compound, space group, case, functional, remark, result
La2PbHfO6, #123, -, MACE-MPA-0 (machine-learned potential), -, lowest Γ-point phonon frequency excluding acoustic modes (imaginary reported as negative) -244.2 1/cm
Sc5In2N7, C2/m, C2/m order with 33% unlike pairs, r²SCAN, -, E_form -1.5 eV/atom
YInN2, #156, -, PBEsol, doubtful, hole conductivity effective mass (directional harmonic mean) 0.442 mₑ
CrCoNi2B4, #6, -0.75% biaxial strain in the (001) plane, MACE-MPA-0 (machine-learned potential), -, V/N 8 Å³ per atom
PbI2, -, "nanosheet, +2% biaxial strain in its plane", TPSS, -, conduction band minimum below the vacuum level 4.0 eV
Cd4HgTe5, Imm2, -, PET-OMat-S (machine-learned potential), -, E_form -0.4 eV/atom
Ag2In2GeS6, #9, -, r2SCAN+rVV10, -, hole conductivity effective mass (directional harmonic mean) 1.001 mₑ
SrSnNbTiO6, #216, -0.75% biaxial strain in the (001) plane, PBE, -, density of states within about 0.2 eV of the Fermi energy 0.264 states/eV per atom; ΔE vs. the undeformed cell 1.743 meV per atom; mean biaxial stress (tension positive) -2.683 GPa
NbWMo2Se8, #44, -, r²SCAN, doubtful: it includes the strain energy of another functional's geometry, E_form -0.7 eV/atom
Sc6InN7, #166, -, PET-OMAD-S (machine-learned potential), -, E_form -1.8 eV/atom
Ga3AlP3Sb, #156, +3% biaxial strain in the (10-10) plane, PET-OMAD-S+D3(BJ) (machine-learned potential), -, ΔE vs. the undeformed cell 16.36 meV per atom; mean biaxial stress (tension positive) 3.972 GPa
WZ AlAs, -, +1.5% uniaxial strain along [1-100], GFN1-xTB (tight binding), -, ΔE vs. the undeformed cell 1.174 meV per atom; longitudinal stress in uniaxial tension (+) or compression (−) 1.179 GPa